Computed values

Pd$_2$CuIn in #59 / r2SCAN / quadrupole coupling size (Cu) 5.79 MHz / highest NQR line (Cu) 2.89 MHz / field gradient Vzz (In) 2.28 ×10²¹ V/m² / field gradient's asymmetry (In) 0.20 / quadrupole coupling size (In) 42.5 MHz / highest NQR line (In) 7.07 MHz
C$_8$H$_{14}$O$_2$N$_2$ in #2 / r2SCAN+rVV10 / quadrupole coupling size (N) 3.36 MHz / highest NQR line (N) 2.85 MHz
SrAg$_{10}$Al$_2$ in #69 / r2SCAN / quadrupole coupling size (Al) 2.44 MHz / highest NQR line (Al) 0.732 MHz
MgAg6Al in P-6m2 / r2SCAN / quadrupole coupling size (Al) 0.201 MHz / highest NQR line (Al) 0.060 MHz